Computed values

Compound; Case; Theory; Remark; Initial-state contribution to the As 3d XPS binding-energy shift from the pristine crystal, averaged over 3 atoms 3.0 Å from the defect centre [eV]; Initial-state contribution to the As 3d XPS binding-energy shift from the pristine crystal, averaged over 6 atoms 4.1 Å from the defect centre [eV]; Initial-state contribution to the As 3d XPS binding-energy shift from the pristine crystal, averaged over 2 atoms 4.8 Å from the defect centre [eV]
GaAs; Si-C pair (Si_Ga–C_As), charge state 0; r2SCAN meta-GGA; "such values missed their lab check; one k-point can split like atoms by about 0.3 eV"; 0.28; -0.06; -0.07